DFT results

## VHfSSe3 (P3m1)
RPBE results
net magnetization: 0.17 Bohr magnetons per atom

## hexagonal VK$_2$Ge$_3$O$_9$ (P6$_3$/m, no. 176)
PBE+U results
net magnetization: 0.00 Bohr magnetons per atom

## monoclinic Ni$_8$PdPtFe$_2$ (P2/m, no. 10)
LDA results
net magnetization: 0.95 Bohr magnetons per atom

## monoclinic VAgTe$_3$O$_{12}$ (P2, no. 3)
PBE+U results
net magnetization: 0.00 Bohr magnetons per atom

## monoclinic NiPdCoFe$_3$ (Cm, no. 8), +2.4% uniaxial deformation along [001], cell otherwise fixed
GGA-PBEsol results
net magnetization: 1.75 Bohr magnetons per atom

## trigonal FeCoNa$_2$O$_4$ (P$\bar{3}$m1, no. 164)
GGA-PBEsol results
net magnetization: 0.61 Bohr magnetons per atom

## monoclinic PtCrS$_4$ (P2/m, no. 10)
vdW-DF-cx results
net magnetization: 0.40 Bohr magnetons per atom

## monoclinic VHfS$_4$ (C2/m, no. 12), ferromagnetic
LDA results
net magnetization: 0.11 Bohr magnetons per atom

## ilmenite FeTiO$_3$, +2.4% (0001) biaxial strain
GGA-PBE results
net magnetization: 0.80 Bohr magnetons per atom

## Sr2ZrIrO6 (P4/mmm)
GGA-PBE results
remark: doubtful
net magnetization: 0.06 Bohr magnetons per atom

## monoclinic GaFeCs$_2$S$_4$ (C2, no. 5), +3% (001) biaxial strain
GGA-PBE results
net magnetization: 0.00 Bohr magnetons per atom

## trigonal NiMn$_2$S$_2$Se (P3m1, no. 156)
GGA-PBE results
remark: doubtful
net magnetization: 1.24 Bohr magnetons per atom

## TiCoNiAg (P4mm)
r²SCAN results
net magnetization: 0.11 Bohr magnetons per atom

## CoPd3Ni2 (C2/m)
LDA results
net magnetization: 0.70 Bohr magnetons per atom

## MgPb3V2O9 (Cm)
PBE+U results
net magnetization: 0.00 Bohr magnetons per atom

## VReS2Te2 (P-6m2), at the lattice parameters of NbReS2Te2
GGA-PBEsol results
net magnetization: 0.14 Bohr magnetons per atom